Simulation summary

Compound & Space group & System & Method & Remark & Result \\
\hline
single Li atom on freestanding GaSe monolayer with one Se vacancy in the top Se layer & - & - & rev-vdW-DF2 on r2SCAN+rVV10 geometries & the same calculation in r2SCAN+rVV10 missed its lab check; a site away from the opening is lower & E$_{sheet}$ + E$_{free}$ atom − E$_{sheet}$+atom at the most stable site 2.09 eV; energy relative to an adatom on the pristine sheet at its deepest site -0.87 eV \\
gas-phase DEA reaction CH$_{3}$CHF$_{2}$ + e⁻ → CH$_{3}$CF$_{2}$⁻ + H & - & parent molecule: 1,1-difluoroethane & B2GP-PLYP-D3(BJ)//ωB97X-D3(BJ) & not checked against measurements & thermodynamic threshold (T = 0 K) 3.57 eV \\
β-silicon nitride & P6$_{3}$/m & H-O pair ($\mathrm{H_{i}}$–$\mathrm{O_{i}}$), charge 0, spin 1/2, about C1 symmetry, nucleus: N with 3 Si at 1.75 to 1.77 Å, 2.16 Å from the atom with the most spin & HSE06 hybrid DFT & this charge is never the stable one & isotropic hyperfine parameter A$_{iso}$ of ¹⁴N 19.8 MHz; ¹⁴N anisotropic hyperfine constant b (A∥ = a + 2b) 17.5 MHz; ¹⁴N quadrupole coupling constant e²qQ/h -0.60 MHz; asymmetry parameter η 0.18; integrated spin magnetization in the atom's Voronoi volume 0.313 electrons; net s-electron spin within the atom's projector augmented-wave sphere 0.011 electrons \\
Pd single atom + 2 V_Se2 (adjacent columns) in free-standing 1H-MoSe$_{2}$ monolayer & - & adsorption configuration, supercell of 77 atoms excluding the adatom & r2SCAN+rVV10 & - & E$_{HOMO}$ − E$_{vac}$ (atom side) -5.33 eV; E$_{LUMO}$ vs. vacuum level on the side with the atom -4.80 eV \\
SiBrI* → SiBr* + I* on the Si-terminated tetragonal MoSi$_{2}$(112) surface & - & - & harmonic transition-state theory on r2SCAN+rVV10//rev-vdW-DF2 & the same calculation in rev-vdW-DF2 missed its lab check on barriers & base-10 logarithm of the forward reaction rate constant in s⁻¹ at 200 °C 11.2; base-10 logarithm of the forward reaction rate constant in s⁻¹ at 300 °C 11.4; base-10 logarithm of the forward reaction rate constant in s⁻¹ at 400 °C 11.5 \\
aqueous conversion of [Mn(SO4)(H2O)5] (octahedral, sextet, ligand bound by 1 sulfuryl O) to [Mn(SO4)(H2O)4] (octahedral, sextet, ligand bound by 2 sulfuryl O) & - & balanced by liquid water; ligand, in any protonation state: sulfate & ωB97M-V/SMD//B3LYP-D4 with no outer waters & not checked against measurements & ΔG°(25 °C) 7.6 kJ mol⁻¹ \\
amorphous In-Ga-Zn-O (In:Ga:Zn = 1:1:4) & - & Zn atom (neighbours O at 1.94, 1.96 and 1.98 Å; H at 1.79 Å; nearest metal Zn at 2.81 Å; 1.79 Å from the defect) at interstitial H (charge 0; as H on metal; nearest metals Zn at 1.8 Å, Zn at 1.8 Å, Ga at 3.1 Å, In at 3.1 Å and Zn at 3.2 Å) & HSE06 on r2SCAN geometries & a learned potential made the glass; the structure isn't a minimum in HSE06; the isotropic part lacks core polarization; this form is never the stable one in HSE06 & isotropic ⁶⁷Zn hyperfine coupling constant -38.4 MHz; principal ⁶⁷Zn hyperfine coupling constant of smallest magnitude -26.9 MHz; principal ⁶⁷Zn HFCC (middle in magnitude) -40.2 MHz; ⁶⁷Zn hyperfine principal value (largest in magnitude) -48.2 MHz \\
gas-phase dissociation La(tBu)Cl2 → La(tBu)Cl + Cl & - & - & B2GP-PLYP-D3(BJ)//ωB97X-D3(BJ) & not checked against measurements & 0 K bond dissociation energy 5.38 eV \\
SiO2 on the polar faces of Al0.25Ga0.75N & - & Si atom (bonded to 4 O at 1.61 to 1.64 Å; 5.7 Å into the amorphous SiO2 from the interface at the N face (000-1) of Al0.25Ga0.75N) in a stack & HSE06 ΔSCF & atoms' shifts narrowly missed their lab check; one small model of the interface; the frozen core made Si's shifts 12% too large in test molecules & Si 2p binding energy shift relative to the average inside the amorphous SiO$_{2}$ 0.27 eV \\
an O vacancy holding one H in amorphous In-Ga-Zn oxide (In:Ga:Zn = 2:3:1) & - & 24 sampled sites that can trap electrons, Fermi level at the conduction band minimum & DD-PBE0 & a learned potential made the glass; not checked against measurements & fraction of sites with stable charge state +1 67 %; fraction of sites with stable charge state -1 33 % \\
amorphous HfO2 on amorphous InGaZn4O7 & - & O atom (bonded to 1 Zn at 1.95 Å and 2 Hf at 2.05 to 2.16 Å; 4.1 Å from the defect's centre; at the interface) at an O vacancy with added 2 H (charge +4; 1.2 Å into the amorphous InGaZn4O7 from the interface) in a stack & r2SCAN ΔSCF on HSE06 geometries & atoms' shifts narrowly missed their lab check; one small model of the interface; includes a wider rearrangement of the stack; the passivant doesn't stay bonded at the defect & core-level shift (CLS) of O 1s from its mean binding energy inside the pristine (defect-free) amorphous InGaZn$_{4}$O$_{7}$ -0.17 eV \\
Si$_{42}$C$_{10}$O$_{64}$ model of amorphous silicon oxycarbide containing 9 at.% carbon and no hydrogen & - & reaction Si-C + H2O → Si-OH + H-C of one molecule with one Si-C bond, for a single site chosen for its low-energy transition state, bond length 1.94 Å, the Si under attack bound to 3 O and 1 C and the departing C to 4 Si, Si–C–Si angles to the bond 106°, 110° and 114° & transition-state theory on r2SCAN+rVV10 & not checked against measurements; the glass is a bond-switching model; no tunnelling or back reaction & log10 of the pre-exponential factor in s⁻¹ at 900 °C, including the zero-point contribution 11.5 \\
the reaction MoO(NH3)Cl2* → MoOCl2* + NH3* on Mo/N-terminated β-Mo2N(001) & - & - & rev-vdW-DF2 & this method missed its lab check & activation energy (E$_{a}$) relative to the adsorbed reactant state 0.57 eV \\
GeSi3 & P-4m2 & Ni on Si's site, an ordered alloy, on the 1c site with 4 Si neighbours at a mean 2.36 Å & HSE06 hybrid DFT & a further charge may be stable; this method missed its lab check & most positive stable charge state 0.00 e; lowest thermodynamically stable charge state -1 e \\
[Al(H$_{2}$O)$_{6}$]³⁺(aq) + C$_{2}$H$_{4}$NO$_{2}$⁻(aq) ⇌ [Al(C$_{2}$H$_{4}$NO$_{2}$)(H$_{2}$O)$_{4}$]²⁺(aq) + 2 H$_{2}$O & - & ligand, in any protonation state: acetohydroxamate & PBE0-D3(BJ)/SMD//B3LYP-D4 with no outer waters & the same calculation in ωB97M-V/SMD missed its lab check; the method's mean absolute error on like measurements is 8.8 log units & log10 K$_{assoc}$ at T = 25 °C 25.7 \\
Si-Si bond cleavage in Si(OH)$_{3}$-SiH$_{3}$ (a cluster model of silicon) by F⁻ in aqueous solution & - & 1 further explicit water, etchant at 1 mol/L, associative path & PBE0-D3(BJ)/SMD//B3LYP-D4 & this method missed its lab check; with so few waters the separated reactants lie too high, so the etchant seems too reactive & activation free energy at 25 °C (largest rise from the reactants or any earlier minimum) 27.8 kJ mol⁻¹; log10 of the Eyring rate constant per bond (s⁻¹) at 25 °C and 1 M etchant 7.9 \\
amorphous ZrSiO4 & - & one He atom, at one cell's bottleneck, in a ring of 2 Zr, 4 Si and 6 O atoms, centred 1.8 Å from the nearest atom of the undisturbed glass, closest contact He to O 2.10 Å & transition-state theory on r2SCAN+rVV10 & this method missed its lab check on average over such films; a learned potential made the glass; uncertain by an order of magnitude or more; a real film may be far more permeable & log10 of that cell's dilute-gas permeability in mol/(m s Pa) at 25 °C -31.4; log10 of that cell's dilute-gas permeability in mol/(m s Pa) at 200 °C -24.8; log10 of that cell's dilute-gas permeability in mol/(m s Pa) at 400 °C -21.4; log10 of that cell's dilute-gas permeability in mol/(m s Pa) at 900 °C -18.0 \\
wurtzite GaN & P63mc & Ca on Ga's site next to a vacancy of N, net spin 0 μB at charge +2 and 1 μB at charge +1 & r2SCAN meta-GGA & - & configuration-coordinate difference ΔQ between the q = +2 and q = +1 equilibrium geometries 3.88 amu^½ Å; maximum ionic displacement between the +2 and +1 charge states 0.26 Å \\
V_O near the a-Al$_{2}$O$_{3}$/a-InGaZn$_{4}$O$_{7}$ interface & - & 5.1 Å from interface 2 in a-Al$_{2}$O$_{3}$, coordinated by 3 Al, E$_{F}$ at the a-InGaZn$_{4}$O$_{7}$ VBM, chemical potential referenced to O$_{2}$ molecules & HSE06 hybrid DFT & one site in one model; a lower structure may be missing; not checked against measurements & defect formation energy E$_{f}$ for q = +2 -2.07 eV \\
the gas-phase abstraction NbCl5 + CH3 → NbCl4 + CH3Cl & - & - & ωB97X-D3(BJ) & - & ΔS‡ (298 K, 1 bar, doublet path, vs. separated reactants) -122.0 J/(mol K); ΔZPE‡ (doublet, relative to separated reactants) 9.3 kJ mol⁻¹ \\
electron-induced loss of a singly charged hydrogen cation from gas-phase MoHCl$_{2}$ leaving neutral MoCl$_{2}$ and 2 free electrons & - & - & CCSD(T)//ωB97X-D3(BJ) & not checked against measurements & thermodynamic threshold (T = 0 K) 16.06 eV \\
Sm-substituted polar orthorhombic ZrO$_{2}$ with Sm on 12.5% of cation sites and 3.12% of the O sites vacant to compensate it & - & 0 GPa, Zr$_{28}$Sm$_{4}$O$_{62}$ quasirandom supercell, single configuration & r2SCAN meta-GGA & not checked against measurements; a more distorted form of the stress-free polar phase is lower & lattice parameter a 5.316 Å; cell length b 5.128 Å; c 5.189 Å \\
clean (110) facet of Mo & - & reaction C4H10O3P* → C4H10O2P* + O* at a full inhibitor layer of butylphosphonic acid (bound by BuPO3H2 → PC4H10O3* + ½ H2; 5.9 per nm²), simulation cell cross-section 1.54 nm² & optB88-vdW//r2SCAN+rVV10 & r2SCAN+rVV10 missed its lab check on layers' densities and losses; other bonds change too; the products may lie far above their lowest places & E$_{rxn}$, adsorbed final state 0.12 eV \\
the reaction CCHC* → CHC* + C* on Ru(0001) precovered with 3.9 CO per nm² & - & 1.02 nm² cell & optB88-vdW//rev-vdW-DF2 & not checked against measurements & ΔE$_{r}$ (each adsorbed species calculated separately) -0.12 eV \\
gas-phase reaction HfCp(NMe2)3 + H2O → HfCp(NMe2)2(OH) + HNMe2 & - & - & transition-state theory on PBE0-D3(BJ) & not checked against measurements; the reactants first form a complex; the barrier from the reactants' complex may be much higher & log10 of the pseudo-first-order rate constant in s⁻¹ at 100 Pa of co-reactant and 200 °C 2.2; log10 of the pseudo-first-order rate constant in s⁻¹ at 100 Pa of co-reactant and 300 °C 2.1; log10 of the pseudo-first-order rate constant in s⁻¹ at 100 Pa of co-reactant and 400 °C 2.0 \\
removal of one oxygen atom from an isolated BOBr molecule to leave BBr & - & - & B2GP-PLYP-D3(BJ)//ωB97X-D3(BJ) & not checked against measurements & 0 K bond dissociation energy 8.39 eV \\
diffusion of the interstitial H along the Σ13 (510)[001] symmetric tilt grain boundary in rock-salt TiN & - & - & RPBE & not checked against measurements; a path might leave an antisite behind & migration barrier along [1$\bar{5}$0] 2.78 eV; lowest-direction migration energy relative to bulk 0.82 eV; migration barrier in the easiest direction minus the bulk's, plus the segregation energy -1.94 eV \\
gas-phase DEA reaction MoF$_{4}$(NH$_{2}$) + e⁻ → MoF$_{3}$(NH$_{2}$)⁻ + F & - & - & CCSD(T)//ωB97X-D3(BJ) & not checked against measurements; some of this molecule's thresholds have a large triples correction & thermodynamic threshold (T = 0 K) 2.98 eV \\
K-substituted m-phase ZrO$_{2}$ (P21/c) with a K cation fraction of 6.25% and a compensating O-vacancy fraction of 4.69% & - & 0 GPa, Zr$_{30}$K$_{2}$O$_{61}$ quasirandom supercell, single configuration & DFT (PBEsol) & not checked against measurements & smallest pseudocubic lattice constant 5.117 Å; b$_{pc}$ (a$_{pc}$ ≤ b$_{pc}$ ≤ c$_{pc}$) 5.234 Å; long-axis lattice parameter of the pseudocubic cell 5.325 Å \\
tetragonal Hf$_{2}$PdH$_{2}$ & I4/mmm & r2SCAN-optimized geometry & r2SCAN meta-GGA & - & ρ₀λ product along a (constant mean free path approximation) 8.34 ×10⁻¹⁶ Ω m²; product of bulk resistivity and electron mean free path for current along c, with constant mean free path 8.62 ×10⁻¹⁶ Ω m²; resistivity-mean free path product ρλ in the constant-λ approximation (from the orientationally averaged conductivity) 8.43 ×10⁻¹⁶ Ω m² \\
clean (0001)-oriented α-Al$_{2}$O$_{3}$ surface & - & N atom (bonded to 3 Si, and to Al of the surface) of intact adsorbed trisilylamine, areal coverage of 0.73 per square nanometer & HSE06 ΔSCF on r2SCAN+rVV10 geometries & not checked against measurements; at best metastable, as a reacted form is lower & N 1s BE shift from N with 3 bonded Si neighbors in SiH$_{3}$(NSi$_{2}$H$_{6}$) vapor -0.70 eV \\
non-crystalline Ga-Zn oxide of metal composition Ga:Zn = 1:2 & - & O atom (bonded to 2 Ga and 1 Zn; 3.38 Å from the defect) at an O vacancy holding one H (charge +1; as H on metal; the missing O was bonded to 4 Zn; nearest metals Zn at 1.8 Å, Zn at 2.0 Å, Zn at 2.5 Å, Zn at 3.0 Å and Ga at 3.0 Å) & r2SCAN meta-GGA & not checked against measurements; a learned potential made the glass; without the cell's charged background, about 0.2 eV higher per unit of positive charge; with the core hole its sign may differ & initial-state O 1s core-level binding energy shift relative to the O average in the defect-free film -0.22 eV; initial-state O 1s core-level shift (CLS) from the same atom's binding energy in the pristine structure 0.21 eV \\